Simulation summary

| formula | space group | system | functional | remark | result |
|---|---|---|---|---|---|
| SiO2/4H-SiC stack with (0001) and (000-1) interfaces (model 4) | - | Si atom (bonded to 4 O at 1.59 to 1.63 Å; 4.7 Å into the amorphous SiO2 from the interface at the Si face (0001) of 4H-SiC) in a stack | r2SCAN ΔSCF on HSE06 geometries | atoms' shifts narrowly missed their lab check; one small model of the interface; the frozen core made Si's shifts 12% too large in test molecules; includes this model's interface dipole | Si 2p BE shift (reference: mean peak position inside the 4H-SiC) 2.65 eV |
| SiO2 on Si(001) under 1.5% biaxial tension | - | mean line of the regular Si atoms inside the amorphous SiO2 in a stack | PBEsol ΔSCF on HSE06 geometries | one small model of the interface; the frozen core made Si's shifts 12% too large in test molecules; includes this model's interface dipole | Si 2p CLS vs. mean BE inside the Si 3.92 eV |
| Si3N4 with an overlayer of SiO2 (model 2) | - | Si atom (bonded to 2 O at 1.61 to 1.65 Å and 2 N at 1.72 to 1.76 Å; 0.4 Å into the amorphous SiO2 from the interface) in a stack | PBEsol ΔSCF on HSE06 geometries | atoms' shifts narrowly missed their lab check; one small model of the interface; the frozen core made Si's shifts 12% too large in test molecules; includes this model's interface dipole | Si 2p binding energy shift relative to the average inside the amorphous Si3N4 0.97 eV; ΔE_B(Si 2p, initial state) relative to the amorphous Si3N4 interior mean 0.51 eV; electronic relaxation contribution to the Si 2p BE shift from the average over interior silicon atoms of the amorphous Si3N4 0.46 eV |
| 4H-SiC | - | W substituting for Si (WSi), 4H polytype, charge +2, on the Si site with 4 C at 1.88 to 1.89 Å, atom: Si with 4 C at 1.87 to 1.93 Å, 3.2 Å from the defect | HSE06 ΔSCF on r2SCAN geometries | such values missed their lab check; the frozen core may make Si's shifts 10 to 20% too large | silicon 2p core-electron binding energy minus its value at the same site in the defect-free lattice 0.95 eV; Si 2p BE shift referenced to the mean over Si sites in the pristine host 0.97 eV |
| Si(001)–Si4O5N2 interface | - | Si atom (bonded to 2 O at 1.63 Å and 2 N at 1.71 to 1.73 Å; 5.1 Å into the amorphous Si4O5N2 from the interface) in a stack | PBEsol ΔSCF on HSE06 geometries | atoms' shifts narrowly missed their lab check; one small model of the interface; the frozen core made Si's shifts 12% too large in test molecules; includes this model's interface dipole | Si 2p CLS vs. mean BE inside the Si 3.05 eV; initial-state Si 2p CLS (vs. Si interior average) 1.18 eV; final-state contribution to the Si 2p core-level shift relative to the mean line inside the silicon 1.87 eV |
| ZrO2/SiO2/(001) Si heterostructure | - | Si atom (bonded to 1 O at 1.64 Å and 3 Si at 2.33 to 2.44 Å; 0.6 Å into the Si from the Si/SiO2 interface at the channel's lower face) in a stack | HSE06 ΔSCF | atoms' shifts narrowly missed their lab check; one small model of the interface; the frozen core made Si's shifts 12% too large in test molecules | Si 2p CLS vs. mean BE inside the Si 0.98 eV |
| diamond cubic Si | Fd-3m | Al on Si's site next to Bi on Si's site, charge 0, atom: Si with 3 Si at 2.34 Å and 1 Al at 2.39 Å, 2.4 Å from the defect | r2SCAN ΔSCF | such values missed their lab check; one k-point can split like atoms by about 0.3 eV; the frozen core may make Si's shifts 10 to 20% too large | E_B(Si 2p) − E_B(Si 2p, perfect crystal) -0.52 eV; initial-state Si 2p binding-energy shift with respect to the pristine crystal -0.52 eV; final-state term of the Si 2p CLS (referenced to the defect-free bulk) 0.00 eV |
| Si3N4 on Si(001) | - | Si atom (bonded to 1 H at 1.52 Å and 4 N at 1.80 to 1.92 Å; bonded to the added H; 1.5 Å into the amorphous Si3N4 from the interface) at interstitial H (charge -1; 1.1 Å into the amorphous Si3N4 from the interface) in a stack | PBEsol ΔSCF on HSE06 geometries | atoms' shifts narrowly missed their lab check; one small model of the interface; the frozen core made Si's shifts 12% too large in test molecules; includes this model's interface dipole | Si 2p binding energy shift with respect to the average in the interior of defect-free silicon 1.11 eV; ΔE_init(Si 2p) relative to the mean binding energy inside the defect-free Si 0.15 eV; total minus initial-state Si 2p binding energy shift, both relative to the interior average of the defect-free Si 0.96 eV |